Lu2Ge2O7 (C2/m, no. 12), (110) facet, 16.1 Å thick film by PBEsol → E_vac − E_VBM 6.83 eV
FrSeO2F (P2_1/m, no. 11), (010) facet, 16.5 Å thick film by sX-LDA → E_vac − E_VBM 7.60 eV
NaICl2 (P6_3/mmc, no. 194), (11-20) facet, 10.9 Å thick film by r²SCAN → E_vac − E_VBM 6.04 eV
Sb2SSeTe, neutral V_{S} (site 1 of 2) in a sheet, simulation box of 20 atoms by PBEsol → E_vac − E_VBM 4.44 eV
Pb4SnSe2Te3 (Cm, no. 8), (010) facet, 8.9 Å thick film by r2SCAN+rVV10 → E_vac − E_VBM 4.82 eV
KLiS, (100) film, around 13 angstroms thick, outermost potassium swapped out for cesium by HISS+SOC → E_vac − E_VBM 4.31 eV
ZrTiSnS6, sheet by PBEsol → E_vac − E_VBM 6.38 eV
Sr5N2S2 (C2/m), (110) surface, 13.4 Å film by r²SCAN → E_vac − E_VBM 3.15 eV
RbNiInCl6 (P312), (11-20) surface, 12.7 Å film by PBEsol → E_vac − E_VBM 6.28 eV
BeCd4SSe4 (R3m, no. 160), (11-20) facet, 8.2 Å thick film by r²SCAN → E_vac − E_VBM 6.08 eV
ordered Rb0.5Li0.5Br (Immm, no. 71), (100) facet, 10.7 Å thick film by r²SCAN → E_vac − E_VBM 6.15 eV
Ge3Si (Pmc21), (010) surface, 6.9 Å film, hydrogen-capped by HSE12 → E_vac − E_VBM 4.98 eV
InGeS3, sheet by HISS → E_vac − E_VBM 7.26 eV
KAuBr3, (100) film, ≈11-Å-thick layer with the outermost Br substituted by Cl, indices in the ordered crystal's lattice basis by HISS → E_vac − E_VBM 6.10 eV
NaAcPb2S4 (I4/mmm), (100) surface, 14.8 Å film by HSEsol → E_vac − E_VBM 4.67 eV
AcFBrI (R3m, no. 160), sheet, 2 layers thick by r2SCAN+D3(BJ) (remark: doubtful) → E_vac − E_VBM 6.87 eV
GaAl2N3, (010) film, t_film ≈ 14 Å, surface ∥ parent {110}_cubic, outermost Al → Sc by r²SCAN → E_vac − E_VBM 4.45 eV
Cu2ZrF8 (I422, no. 97), (101) facet, 14.1 Å thick film by HISS → E_vac − E_VBM 11.35 eV
CaMgSi2P4 (I-4, no. 82), (100) facet, 6.3 Å thick film by HSE06 → E_vac − E_VBM 5.87 eV
CsPbCl2Br (P4/mbm, no. 127), (100) facet, 7.7 Å thick film by N12-SX → E_vac − E_VBM 6.43 eV
ordered GeS0.5Te0.5 (P2_1/m, no. 11), (010) facet, 4.0 Å thick film by HISS → E_vac − E_VBM 5.08 eV
AuGaSe2 (Pna21), (010) surface, 8.5 Å film by TASK → E_vac − E_VBM 5.76 eV
Mn2CuAs2O8 (P-1, no. 2), (001) facet, 6.2 Å thick film by r²SCAN → E_vac − E_VBM 6.37 eV
Pb4SSeTe2 (Cm, no. 8), (010) facet, 8.8 Å thick film by PBEsol → E_vac − E_VBM 4.66 eV
Ga2AlAsSe3 (Cm, no. 8), (010) facet, 9.7 Å thick film by r2SCAN+D3(BJ)-ATM (remark: doubtful: the cell's symmetry or starting geometry may have kept it from a lower structure) → E_vac − E_VBM 5.43 eV
Li2CdSiS4 (I-4, no. 82), (100) facet, 8.4 Å thick film by r²SCAN → E_vac − E_VBM 5.67 eV
InBiS (C2/m), sheet, 3 layers by r2SCAN+D3(BJ) → E_vac − E_VBM 4.87 eV
CaTiF6 (Fm-3m, no. 225), (001) facet, 16.5 Å thick film by optB86b-vdW → E_vac − E_VBM 9.49 eV
Ba4PoI4 (C2/m), (110) surface, 9.2 Å film by r2SCAN+SOC → E_vac − E_VBM 2.59 eV
BiF2Cl (Cmcm, no. 63), (001) facet, 14.3 Å thick film by PBEsol → E_vac − E_VBM 7.90 eV
Bi2Sb4S4Te5, Ge_{Bi} (next to 2 S and 4 Te) in a sheet, sublattice concentration 1/4 by HSE06 (remark: doubtful) → E_vac − E_VBM 5.38 eV
BaNCOI (Pnma, no. 62), (001) facet, 17.7 Å thick film by PBEsol → E_vac − E_VBM 5.61 eV